Simulation summary

Compound	Symmetry	System	Functional	Remark	Result
tetragonal MgZnSe₂	P4̄m2, No. 115	sodium on the magnesium site, ordered alloy	r2SCAN+rVV10 with HSE06 band edges + a polaron self-interaction correction	this method missed its lab check on levels	zero-phonon line for electron capture in charge state 0 2.20 eV; Franck–Condon relaxation energy on electron trapping by the 0 charge state 0.39 eV; mean phonon energy Eph for capture of an electron by the 0 charge state 25 meV; lower limit of the Huang-Rhys parameter for electron capture at q = 0 15.3; classical barrier height Eb for radiationless electron capture at defect charge 0 2.13 eV; emission FWHM at 300 K for electron capture in charge state 0 0.35 eV
vacant oxygen site near the boundary between the Al₂O₃ overlayer and indium-terminated InP(001)	-	3.3 Å into the amorphous Al2O3 from interface 2, the lower cation-terminated (001) face of InP against Al2O3, at a site bonded to 3 Al	hybrid DFT (HSE06)	one site in one model; shallow levels aren't counted; a nearby site is lower; a lower state of another sort isn't counted; includes a wider rearrangement of the stack; a lower structure may be missing	stable charge state q for EF anywhere in the InP band gap 2 e
cubic Ir	Fm3̄m, No. 225	isolated 5.12 nm thick (111) slab, number of atomic layers: 23, T: 300 K, transport axis: [12̄1]	PBEsol + non-self-consistent spin-orbit coupling on rescaled r2SCAN geometries	not checked against measurements	ballistic conductance per unit width at E − EF = -0.2 eV 108 G₀/nm; ballistic conductance per unit width at E − EF = -0.1 eV 106 G₀/nm; ballistic conductance per unit width at E − EF = +0.1 eV 105 G₀/nm; ballistic conductance per unit width at E − EF = +0.2 eV 106 G₀/nm
HfZrO₄	Pc, No. 7	tungsten on the hafnium site complexed with gallium on the hafnium site, polar orthorhombic phase, Hf and Zr in alternate (001) planes, charge -2, spin 3/2, about C1 symmetry, nucleus: Ga with 6 O at 1.93 to 2.19 Å, part of the defect, 3.52 Å from the atom with the most spin	PBEsol on HSE06 geometries	-	N↑ − N↓ in the atom's Voronoi cell 0.009 electrons
gaseous Si(OMe)(OEt)	-	name: ethoxo(methoxo)silicon	binary-encounter-Bethe (BEB) theory on G0W0 levels//ωB97X-D3(BJ)	not checked against measurements	total electron ionization cross section at 10 eV 0.123 Å²; total electron ionization cross section at 12 eV 0.606 Å²; total electron ionization cross section at 15 eV 2.07 Å²; total electron ionization cross section at 20 eV 5.34 Å²; total electron ionization cross section at 30 eV 10.3 Å²; total electron ionization cross section at 50 eV 14.5 Å²
adsorbate-free W(110)	-	Si atom (bonded to C and 3 Cl) of intact adsorbed Si(nPr)Cl3, surface coverage 0.88 nm⁻²	r2SCAN on r2SCAN+rVV10 geometries	at best metastable, as a reacted form is lower	Bader charge on Si in the ground state 2.79 e; Q_Bader of Si (final state, incl. core-hole charge) 1.79 e; Bader electron gain ΔN of the adsorbate in response to core ionization (overestimates the transferred charge) 0.78
a-InGaZnO₄ (cooling rate 270 K/ps)	-	O atom (bonded to 1 In and 2 Zn; 3.42 Å from the defect) at interstitial H (charge -1; as a hydroxyl; nearest metals In at 2.4 Å, In at 2.6 Å, Zn at 2.6 Å, Zn at 2.8 Å and Ga at 2.9 Å)	DFT (r2SCAN)	not checked against measurements; a learned potential made the glass; it may ionize in a larger cell; metals trap two of the electrons, and in HSE06 such forms are almost never as stable as charge +1; includes a lasting rearrangement of the glass; without the cell's charged background, about 0.2 eV higher per unit of positive charge; with the core hole its sign may differ	initial-state O 1s core-level binding energy shift relative to the O average in the defect-free film -0.53 eV; initial-state O 1s core-level shift (CLS) from the same atom's binding energy in the pristine structure 0.01 eV
clean (110) facet of RuAl	-	ordered monolayer of the carboxylic acid C13H26O2 (R-COOH → RCOO* + ½ H2, R = dodecyl), molecules packed at 3.19 per nm², 2 to a cell	r2SCAN+rVV10 on rev-vdW-DF2 geometries	this kind of calculation missed its lab check; r2SCAN+rVV10's magnetism here may be an artefact; such changes were mostly too negative	work function change upon coating -1.10 eV
ZnO	-	platinum on the zinc site, charge -1, 1 unpaired electron, Pt relaxed off-site, free carriers not scattering phonons, average over directions	HSE06 (partly with r2SCAN force constants) + T-matrix and Boltzmann transport	the same calculation in r2SCAN missed its lab check on dopants that give free carriers; the defect's scattering is probably a little low; leaves out scattering by the defect's spin or reorientation	n_defect for a 10% reduction in κL at 300 K 4.2e+18 cm⁻³; n_defect for a 50% reduction in κL at 300 K 6.7e+19 cm⁻³
nitrogen substituting for oxygen near the interface of amorphous Al₂O₃ on amorphous In₃GaZn₂O₈	-	distance from interface 1 into the amorphous In₃GaZn₂O₈: 0.1 Å	hybrid DFT (HSE06)	one site in one model; one charge is only metastable; the glass itself may hold the carrier; includes a wider rearrangement of the stack; an unsure charge correction; its depth differs with its charge; this method missed its lab check	E(+3/+2) − EV, with EV of amorphous In₃GaZn₂O₈ 2.66 eV
adsorbate-free Nb(110)	-	surface Nb atom (bonded to 10 Nb, and to Mo and 2 Cl of the adsorbate; level with the adsorbate-free surface's top heavy atom; one of 4 alike) beside the adsorbed product of the step MoCl5 → MoCl4* + Cl*, surface coverage 0.81 nm⁻²	RPBE ΔSCF on r2SCAN+rVV10 geometries	its lab check passed, but had no case like this; the product may have lower forms	Nb 3d5/2 core-level binding energy relative to EF (calibrated against one experimental peak) 202.75 eV; XPS chemical shift of Nb 3d5/2 from the substrate component 0.48 eV
bare (100) face of MgO	-	F atom (bonded to Mg of the surface; one of 2 alike) of reacted NF3 (split into FN (on Mg and O) and 2 × F (on Mg)), surface coverage 0.71 nm⁻²	r2SCAN ΔSCF on r2SCAN+rVV10 geometries	not checked against measurements; other products may be lower	initial-state term of ΔEB(F 1s) relative to F attached to N in NF₃ gas -5.71 eV
amorphous Ga-Zn oxide (Ga:Zn = 2:1)	-	O atom (neighbours Ga at 1.85 Å (which has 4 O), Ga at 1.92 Å (4 O), Zn at 1.95 Å (3 O); 1.98 Å from the defect) at an O vacancy (charge +2; the missing O was bonded to 2 Ga and 1 Zn; nearest metals Ga at 2.3 Å, Zn at 2.3 Å, Ga at 2.4 Å, Ga at 3.1 Å and Ga at 3.4 Å), 1 eV broadening, energy scale calibrated to ZnO's measured peak	LAK with a full core hole on r2SCAN geometries	not checked against measurements; a learned potential made the glass	oxygen K-edge photoabsorption cross section at peak 1 of 4 1.28 Mb; absolute height of the 2nd of 4 peaks in the oxygen K-edge absorption spectrum 0.92 Mb; O K-edge XANES peak cross-section (peak 3 of 4) 0.56 Mb; oxygen K-edge X-ray absorption cross section at peak 4 of 4 0.42 Mb
amorphous gallium zinc oxide with an atomic Ga:Zn ratio of 5:1	-	Ga atom (bonded to 6 O; 3.78 Å from the defect) at interstitial H (charge -1; as a hydroxyl; nearest metals Ga at 2.3 Å, Ga at 2.4 Å, Ga at 2.6 Å, Zn at 2.7 Å and Ga at 3.1 Å)	HSE06 on r2SCAN geometries	such values missed their lab check; a learned potential made the glass; metals trap two of the electrons	⁷¹Ga quadrupolar coupling constant C_Q -17.1 MHz
amorphous 2:3:1 indium-gallium-zinc oxide	-	O atom (neighbours Ga at 1.83 Å (which has 4 O), Zn at 1.89 Å (5 O), In at 2.16 Å (5 O); 2.97 Å from the defect) at an O vacancy (charge 0; the missing O was bonded to 2 In and 1 Ga; nearest metals Ga at 1.5 Å, In at 2.4 Å, In at 2.5 Å, Zn at 2.9 Å and Ga at 2.9 Å)	r2SCAN with a full core hole	such values missed their lab check; a learned potential made the glass	O K-edge NEXAFS onset shift referenced to the same atom without the defect -0.28 eV; shift in the center of gravity of the O K-edge absorption relative to the same atom without the defect -0.01 eV
oxygen vacancy in amorphous In–Ge–O (In:Ge = 5:1)	-	-	DD-PBE0	a learned potential made the glass; not checked against measurements; only 10 of 24 sites gave a value; in r2SCAN it would probably ionise first at most sites; a larger cell would probably lower r2SCAN's barrier at most sites	σ over sites of the lowest single-hop barrier for vacancy migration, charge 0 0.62 eV
ferroelectric Pca2_1 Hf₀.₅Zr₀.₅O₂(001) film sandwiched between Mo(110) electrodes under short-circuit conditions	-	8-cation-plane ordered alloy film, Mo (bcc) strained to match, abrupt contacts, up-polarized single-domain state, P vs. cubic fluorite, top contact with 1/2 added O per terminal cation	r2SCAN+rVV10	not checked against measurements	out-of-plane electric field Ez inside the film (negative if antiparallel to P) -0.1 MV/cm
short-circuited SrIrO₃(001)/wurtzite Al₀.₆₇Sc₀.₃₃N(0001)/SrIrO₃(001) capacitor with IrO₂-terminated electrodes	-	8 cation planes thick, ordered alloy with zigzag chains of the rarer cation, cubic perovskite SrIrO3 strained to fit the film, single domain, polarity named as it started, planes counted from the interface that the polarization points away from	r2SCAN+rVV10	not checked against measurements; the electrode is strained by up to 5.1%; the film didn't stay uniform, so its phase and any polarization are only the starting ones; an electrode reconstructed; an interface reacted	average Bader charge of the cations in cation plane 7 2.23 e; average Bader charge of the cations in cation plane 8 2.24 e
gas-phase dissociative electron attachment e⁻ + Y(vinyl)3 → Y(vinyl)2⁻ + C2H3	-	-	B2GP-PLYP-D3(BJ)//ωB97X-D3(BJ)	not checked against measurements	thermochemical threshold Eth(0 K) 2.81 eV
corundum (Al₂O₃)	-	silicon on the aluminum site complexed with calcium on the aluminum site, charge +1, spin 1/2, about C1 symmetry, nucleus: O with 4 Al at 1.84 to 1.98 Å, 2.8 Å from the atom with the most spin	DD-PBE0 on HSE06 geometries	-	isotropic part of the ¹⁷O hyperfine tensor -3.69 MHz; anisotropic part b of the ¹⁷O hyperfine interaction (A∥ = a_iso + 2b) -3.80 MHz; ¹⁷O NQCC 2.27 MHz; N↑ − N↓ in the atom's Voronoi cell 0.020 electrons
the aqueous oxidation of the Si-Si bond of Si(OH)-Si at a corner of a ten-atom cage cut from silicon and capped with H, as on a (111) face (a cluster model of silicon) by peracetic acid with HF	-	3 further explicit waters, etchant at 1 mol/L, its parts already together, multistep oxidation	r2SCAN-D4/SMD//B3LYP-D4	this method missed its lab check; the change with temperature is unreliable	per-bond log10 TST rate (rate in s⁻¹) for 1 M preassociated etchant at T = 80 °C 1.1
ZrCl₃ adsorbed on the ZrAl₃(110) surface, D0₂₃ structure, Al-terminated	-	-	rev-vdW-DF2	this method missed its lab check	binding energy to the surface (negative if bound) -2.95 eV; reaction energy of formation from solid zirconium, gaseous HCl and gaseous H₂ -5.64 eV
reaction SiH3CH3* → CH3* + SiH3* on Ru/Si-terminated CsCl-type RuSi(110) precovered with 6.2 CO per nm²	-	slab area 0.97 × 10⁻¹⁴ cm² per cell	rev-vdW-DF2	not checked against measurements; it may split as it lands; the surface itself rearranges	reaction energy with each species adsorbed separately 0.20 eV
COOH* → CO₂* + H* step on ZrSi₂(021) with Si termination and axes c < a < b	-	-	rev-vdW-DF2	not checked against measurements	reaction energy with each species adsorbed separately -0.27 eV
hexagonal La₂O₃	P3̄m1, No. 164	nitrogen on the oxygen site complexed with fluorine on the oxygen site, charge -2, at a 6-fold site of O and a 4-fold site of O, C1 symmetry, atom: the defect's F, with 6 La, 5 O and 1 N as neighbours	DFT (r2SCAN)	-	highest single-atom vibrational wavenumber with all other atoms frozen 227 cm-1; Einstein wavenumber along the intermediate principal axis (all other atoms fixed) 199 cm-1; single-atom vibrational frequency in the softest direction with all other atoms frozen 187 cm-1
aqueous conversion of [Hf(C4H5NO4)(OH)2(H2O)3] (dodecahedral, singlet, ligand bound by 1 amine N and 2 carboxyl O) to [Hf(C4H5NO4)(OH)2(H2O)2] (pentagonal bipyramidal, singlet, ligand bound by 1 amine N and 2 carboxyl O)	-	balanced by liquid water; ligand, in any protonation state: iminodiacetate	LC-ωPBE-D3(BJ)/SMD//B3LYP-D4 with no outer waters	not checked against measurements	Gibbs energy change under standard-state conditions at 25 °C -27.2 kJ/mol
GaN with Si₃N₄ films on its polar faces	-	N dangling bond (backed by two Si and one Ga) (charge 0; spin moment 1 μB; 1.2 Å into the amorphous Si3N4 from the interface at the Ga face (0001) of GaN; nearest its centre are N at 0.0 Å, Si at 1.7 Å and Si at 1.8 Å) in a stack	PBEsol on HSE06 geometries	atoms' shifts narrowly missed their lab check; one small model of the interface; the carrier is trapped on other atoms nearby	initial-state ΔBE(N 1s) due to the defect (single atom, higher ΔBE of 2 site types 2.8 Å from defect center) -0.04 eV; mean initial-state N 1s core-level shift (CLS) in binding energy due to the defect for 2 atoms at 2.9 Å from its centre (lower in value of 2 inequivalent sets there) -0.14 eV; initial-state ΔBE(N 1s) due to the defect (single atom, higher ΔBE of 2 site types 2.9 Å from defect center) -0.07 eV; initial-state N 1s XPS shift produced by the defect at a single atomic site 3.0 Å from its center -0.01 eV; initial-state Ga 2p XPS shift produced by the defect at a single atomic site 3.0 Å from its center 0.00 eV; initial-state N 1s XPS shift produced by the defect at a single atomic site 3.1 Å from its center -0.16 eV
LaSi2	I41/amd	randomly placed La atoms on Si sites, 6.2 per 100 lattice sites, or 9% of the Si sites	DFT (PBEsol)	from only two cells; the lattice partly rebuilt itself on relaxing; a cell changed shape, which a film might not allow	density 5.36 g cm⁻³; relative volume difference from the pristine crystal with the same number of sites (uncertain by 0.5 percentage points or more) 6.2 %
ScF₃(100), fivefold site	-	reaction Sc(OH)* + 2 F* → Sc vacancy + ScF2(OH)(g) at a top Sc atom (originally bonded to 5 F), periodic surface cell, 1.62 nm² in area	RPBE//r2SCAN+rVV10	not checked against measurements; includes a rearrangement of the surface; the vacancy's form may be peculiar to r2SCAN+rVV10	E_des of the etch product 4.61 eV
amorphous 3:1:2 indium-gallium-zinc oxide	-	O atom (bonded to 1 In, 1 Ga and 2 Zn; 3.71 Å from the defect) at interstitial H (charge -1; as a hydroxyl; nearest metals Ga at 2.4 Å, Ga at 2.5 Å, In at 2.6 Å, In at 2.7 Å and Zn at 3.2 Å)	DFT (r2SCAN)	not checked against measurements; a learned potential made the glass; it may ionize in a larger cell; metals trap two of the electrons, and in HSE06 such forms are almost never as stable as charge +1; without the cell's charged background, about 0.2 eV higher per unit of positive charge; with the core hole its sign may differ	initial-state O 1s core-level binding energy shift relative to the O average in the defect-free film 0.70 eV; initial-state O 1s core-level shift (CLS) from the same atom's binding energy in the pristine structure -0.04 eV
amorphous 10:1:1 indium-gallium-zinc oxide	-	O atom (bonded to 2 In and 1 Ga; 2.55 Å from the defect) at an O vacancy holding one H (charge +1; as H on metal; the missing O was bonded to 1 In, 1 Ga and 1 Zn; nearest metals Ga at 1.8 Å, Zn at 2.0 Å, In at 2.2 Å, In at 3.3 Å and In at 3.7 Å)	LAK on r2SCAN geometries	such values missed their lab check; a learned potential made the glass; the structure isn't a minimum in HSE06	C_Q (e²qQ/h) of ¹⁷O 4.35 MHz
adsorbate-free Al(111)	-	reaction OH* → O* + H* (ligand's decomposition on a metal; following H2O → OH* + H), slab model with a 1.10 nm² lateral cell	RPBE//r2SCAN+rVV10	not checked against measurements	activation energy Ea 0.91 eV; reverse activation barrier Ea(rev) 1.28 eV